When a substitutional I impurity at the Te site in zinc-blende HgTe (12.5% I) is calculated with r2SCAN, the a-axis lattice constant is 6.655 Å, the ⟨dNN⟩ (dopant site, 4-fold coordination) is 3.183 Å and the relative variation of the volume per atom is 3.796 %. We ran r2SCAN on trigonal HfZrCN (#156) and found that its a-axis lattice constant is 3.270 Å and its unit cell dimension c is 16.00 Å. When orthorhombic Hf2CrN3 (#71) is calculated with r2SCAN, the a-axis lattice constant is 3.127 Å, the unit-cell edge length b is 4.481 Å, the unit cell dimension c is 9.359 Å, the D_calc is 11.42 g/cc, the average nearest-neighbor distance is 2.173 Å and the shortest nearest-neighbor distance is 2.170 Å. When a substitutional Pt impurity at the Pd site in tetragonal La2Pd2In (#127) (1 in 12) is calculated with r2SCAN, the a-axis lattice constant is 7.947 Å, the unit cell dimension c is 3.936 Å, the ⟨dNN⟩ (dopant site, 9-fold coordination) is 3.059 Å and the relative variation of the volume per atom is -0.002 %. When Y substituting for La (13-fold site) in La6CoTe2 (P31m) (1 in 18) is calculated with r2SCAN (remark: doubtful: the cells may differ in a second way, such as a distortion that only some of them made, so their differences needn't come from the stated change), the a-axis lattice constant is 8.814 Å, the unit cell dimension c is 4.047 Å, the ⟨dNN⟩ (dopant site, 13-fold coordination) is 3.601 Å and the relative variation of the volume per atom is -0.250 %. When rhombohedral KInCl3 (#146) is calculated with r2SCAN, the a-axis lattice constant is 7.572 Å and the unit cell dimension c is 19.15 Å. When a substitutional Nb impurity at the Hf site in orthorhombic ordered Hf0.5Zr1.5N (#65) (1 in 4) is calculated with r2SCAN, the a-axis lattice constant is 7.551 Å, the unit-cell edge length b is 7.662 Å, the unit cell dimension c is 6.561 Å, the ⟨dNN⟩ (dopant site, 3-fold coordination) is 2.217 Å and the relative variation of the volume per atom is -0.813 %. We ran r2SCAN on tetragonal HgSnAs2 (#122) and found that its a-axis lattice constant is 6.147 Å and its unit cell dimension c is 12.08 Å. When a substitutional W impurity at the Nb site in tetragonal MgNb2Ir2 (#127) (1 in 12) is calculated with r2SCAN, the a-axis lattice constant is 7.669 Å, the unit cell dimension c is 2.929 Å, the ⟨dNN⟩ (dopant site, 12-fold coordination) is 2.886 Å and the relative variation of the volume per atom is -0.426 %. We ran PBEsol on a (010)-oriented slab of Cu2SnS3 (about 11 Å thick (on the ordered crystal's own axes)) and found that its a-axis lattice constant is 3.850 Å, its unit-cell edge length b is 5.334 Å, its average nearest-neighbor distance is 2.258 Å and its out-of-plane distance between the outermost atoms is 9.886 Å. We ran r2SCAN on a substitutional Se impurity at the As site in orthorhombic CrAs2 (#34) (1 in 24) and found that its a-axis lattice constant is 5.383 Å, its unit-cell edge length b is 6.352 Å, its unit cell dimension c is 3.136 Å, its ⟨dNN⟩ (dopant site, 4-fold coordination) is 2.501 Å and its relative variation of the volume per atom is 0.690 %. When a substitutional Se impurity at the Te site (next to 1 Pt and 2 Sn) in monoclinic SnPtS2Te2 (#6) (25% Se) is calculated with HSE06+D3, the a-axis lattice constant is 5.867 Å, the unit-cell edge length b is 3.787 Å, the unit cell dimension c is 6.495 Å, the ⟨dNN⟩ (dopant site, 3-fold coordination) is 2.622 Å and the relative variation of the volume per atom is -1.493 %. When a substitutional F impurity at the O site (next to 1 Al, 1 Ga and 2 Sc) in monoclinic ScGa2AlO6 (#15) (8.33% F) is calculated with r2SCAN, the a-axis lattice constant is 9.487 Å, the unit-cell edge length b is 9.027 Å, the unit cell dimension c is 5.236 Å, the ⟨dNN⟩ (dopant site, 4-fold coordination) is 2.212 Å and the relative variation of the volume per atom is 3.180 %. When orthorhombic ordered In0.5Ga0.5S0.5Se0.5 (#31) is calculated with PBEsol, the a-axis lattice constant is 3.884 Å, the unit-cell edge length b is 4.525 Å and the unit cell dimension c is 10.34 Å. When cubic Ca3InO (#221) is calculated with r2SCAN, the a-axis lattice constant is 4.863 Å. When a substitutional Hf impurity at the Lu site in tetragonal LuScCu2O2Se2 (#99) (1 in 4) is calculated with r2SCAN, the a-axis lattice constant is 3.729 Å, the unit cell dimension c is 8.728 Å, the ⟨dNN⟩ (dopant site, 4-fold coordination) is 2.057 Å and the relative variation of the volume per atom is -0.689 %.